Bi2O2Se (I4/mmm), -0.75% uniaxial strain along [100] by PET-MAD-S 1.6 (machine-learned potential) → elastic strain energy 0.403 meV per atom, uniaxial stress (+ tensile, − compressive) -0.938 GPa
rhombohedral Ir2Co5 (R-3m), +1.5% biaxial strain parallel to (0001) by PET-OMat-S (machine-learned potential) → elastic strain energy 8.108 meV per atom, mean in-plane stress (negative in compression) 6.807 GPa
brannerite-type ZnV2O6 (C2/m), +2% uniaxial strain along [001] by DFT (r2SCAN) → elastic strain energy 0.752 meV per atom, uniaxial stress (+ tensile, − compressive) 1.369 GPa
Zr5SSe9 (P3m1), -1% biaxial strain in the (0001) plane by rVV10 → elastic strain energy 2.091 meV per atom, mean in-plane stress (negative in compression) -1.323 GPa
rhombohedral Pt3NiS8 (R-3m), +1.6% biaxial strain parallel to (10-10) by rev-vdW-DF2 → elastic strain energy 2.659 meV per atom, mean in-plane stress (negative in compression) 1.496 GPa
tetragonal Sc2Hf5ZrN8 (I4/mmm), -2% biaxial strain parallel to (110) by MACE-MPA-0 (machine-learned potential) → elastic strain energy 17.73 meV per atom, mean in-plane stress (negative in compression) -12.91 GPa
rhombohedral Ga7N2P2As3 (R3m), applied [0001]–[1-100] shear of +1.2% by PET-MAD-S 1.6 (machine-learned potential) → elastic strain energy 0.336 meV per atom, shearing stress (τ) 0.514 GPa
tetragonal perovskite potassium niobium oxide, -2% biaxial strain parallel to (110) by DFT (PBEsol) → elastic strain energy 9.211 meV per atom, mean in-plane stress (negative in compression) -5.736 GPa
ZrHfSe2Te2 (P2/m), +3% uniaxial strain along [100], other dimensions held by rVV10 → elastic strain energy 2.893 meV per atom, uniaxial stress (+ tensile, − compressive) 0.991 GPa
PtLi7 (Fm-3m), +1% biaxial strain in the (001) plane by DFT (PBEsol) → elastic strain energy 0.111 meV per atom, mean in-plane stress (negative in compression) 0.154 GPa
hexagonal GeC (germanium carbide) (P63/mmc), uniaxially strained by -1.2% along [0001] by r2SCAN+rVV10 → elastic strain energy 0.330 meV per atom, uniaxial stress (+ tensile, − compressive) -0.427 GPa
hexagonal InGaO3 (P61), uniaxial ε_[0001] = -3%, ε⊥ = 0 by DFT (r2SCAN) → elastic strain energy 5.362 meV per atom, uniaxial stress (+ tensile, − compressive) -3.253 GPa